ceria (CeO2) (space group Fm-3m), interstitial fluorine atom by HSE06 (remark: the guest may have taken a host atom's site) → d_NN(F–Ce) at q = +3 2.42 Å, d_NN(F–Ce) at q = +1 2.31 Å